Calculated properties

Calculations on B on Si's site with added H near the interface of Si4O5N2 on Si(001) (7.7 Å into the Si from interface 1) with HISS (remark: one site in one model; one charge is only metastable; the passivant doesn't stay bonded at the defect; the same calculation in HSE06 missed its lab check) yield a -1/-2 trap level above the silicon valence band edge of 1.79 eV.
With HISS, we obtain for a near-interface Si vacancy, HfO2/SiO2 on (001) Si (4.4 Å into the Si from interface 1, the upper (001) face of Si against SiO2, at a site bonded to 4 Si) (remark: one site in one model; the defect moves or rebonds away from this site; a nearby site is lower; a lower state of another sort isn't counted; not converged with the cell's size; a broken-symmetry spin state; the same calculation in HSE06 missed its lab check) a +2/0 trap level above the silicon valence band edge of 0.22 eV.
Calculations on interstitial O near the interfaces of Hf0.5Zr0.5O2 over SiO2 on Si(001) (1.5 Å into the amorphous SiO2 from interface 2, the first interface of SiO2 with Hf0.5Zr0.5O2, bonded to 1 O + 1 Si at charge 0, bonded to 2 Si at charge -2) with hybrid DFT (HSE06) (remark: one site in one model; one charge is only metastable; the defect moves or rebonds away from this site; not converged with the cell's size; its depth differs with its charge; this method missed its lab check) yield a -1/-2 trap level above the silicon valence band edge of -1.22 eV, an Ec − E(-1/-2), Si of 2.35 eV, a (-1/-2) charge transition level above the VBM of amorphous SiO2 of 2.37 eV, an EC − Et (-1/-2, a-SiO2) of 5.10 eV, a (-1/-2) charge transition level above the VBM of amorphous Hf0.5Zr0.5O2 of 1.88 eV and an EC − Et (-1/-2, a-Hf0.5Zr0.5O2) of 3.43 eV.
With HISS, we obtain for oxygen vacancy near the interface of silicon (001) with Al2O3 (0.5 Å into the amorphous Al2O3 from interface 2, the lower (001) face of Si against Al2O3, at a site bonded to 1 Al + 1 Si) (remark: one site in one model; one charge is only metastable; includes a wider rearrangement of the stack; not converged with the cell's size; a lower structure may be missing; the same calculation in HSE06 missed its lab check) a +2/0 trap level above the silicon valence band edge of -0.05 eV.